formula & symmetry & system & theory & remark & result \\
\hline
Sr$_2$Sc$_4$S$_5$O$_3$ & Amm2 & - & r²SCAN & doubtful: the cell and its end members may not have kept one structure & SrSc$_2$O$_4$–SrSc$_2$S$_4$ mixing energy (Cmcm endmembers as reference) 132.7 meV/atom \\
Pt4Ni3Ga & C2/m & - & PBEsol & - & a 5.436 Å; unit-cell parameter b 5.436 Å; c-axis length 7.638 Å \\
K$_2$TlInO$_4$ & P2/m & Zn incorporated on the In sublattice, site fraction 1/4 & r²SCAN & - & a 5.777 Å; unit-cell parameter b 3.388 Å; c-axis length 6.382 Å; average bond length at the dopant site (6 nearest neighbors) 2.184 Å; change in average atomic volume -1.153 % \\
Zr3TiWSi3 & P-6c2 & neutral Zr interstitial, 32-atom cell & HSE06 & - & electronic density of states near the Fermi level (within about 0.4 eV) 0.394 states/eV per atom \\
Cu$_2$MnSbS$_4$ & I$\bar{4}$2m & neutral missing Mn atom, periodic cell with 32 atoms & HSE06 & - & net spin magnetization integrated over the cell 13.02 μB; largest single-site spin moment (m$_{max}$) 4.429 μB \\
Sc3AlO6 & C2/m & neutral Al-on-Sc antisite (6-fold site), 40-atom cell, from the pure elements & MACE-MPA-0 (machine-learned potential) & - & energy of formation 1.12 eV \\
V3Cr2Al2 & R-3m & - & PBEsol & - & enthalpy of formation -0.10 eV/atom \\
Nb$_7$C$_3$N$_4$ & P$\bar{6}$m2 & - & r²SCAN & - & enthalpy of formation -0.91 eV/atom \\
Li2CdTl & F-43m & - & PBEsol & - & a 6.726 Å; ρ 7.219 g/cm³; mean nearest-neighbour distance 2.912 Å; shortest interatomic distance 2.912 Å \\
HfPtSe2Te2 & - & neutral Pt-on-Hf antisite in a sheet, 36-atom cell, from the pure elements & r²SCAN & - & energy of formation 2.42 eV \\
Be$_2$Zn$_3$SSe$_4$ & I$\bar{4}$m2 & As incorporated on the S sublattice, site fraction 1/5 & HSE06 & - & substitution energy 2.61 eV \\
Ge$_6$SSe$_3$Te$_2$ & P1 & neutral missing Te atom (site 1 of 2), periodic cell with 36 atoms & PBEsol & - & average outward movement of the atoms coordinating the defect site -0.204 Å; maximum host-atom displacement 0.941 Å \\
MoReS$_3$Se & Pmm2 & Bi incorporated on the Re sublattice (next to 4 S and 2 Se), site fraction 1/4 & r2SCAN+D3(BJ) & - & electronic density of states near the Fermi level (within about 0.4 eV) 0.361 states/eV per atom \\
Sc$_4$PdGa$_3$ & Pmm2 & Nb incorporated on the Sc sublattice (next to 7 Ga), site fraction 1/16 & HSEsol & - & electronic density of states near the Fermi level (within about 0.4 eV) 0.535 states/eV per atom \\
CaBiS$_2$Br & C2/m & (010) face, thickness t = 8.0 Å & r2SCAN+D3(BJ)+SOC & doubtful: it includes the strain energy of another functional's geometry & surface energy per unit area 0.55 J/m2 \\
Sc$_3$Rh$_2$Al & P4/mmm & (101) face, thickness t = 12.3 Å & rev-vdW-DF2 & doubtful & electronic density of states near the Fermi level (within about 0.2 eV) 0.653 states/eV per atom \\